Simulation summary

[DFT (r2SCAN)] YIn3S6 (P21/m): mass per unit volume = 4.78 g/cm³, energy relative to the most stable decomposition products = 34 meV atom⁻¹, atomisation energy per atom = 4.05 eV/atom; vs experimental value: YIn3S6 (orthorhombic, Pbam): density = 4.38 g/cm³ (directly measured density)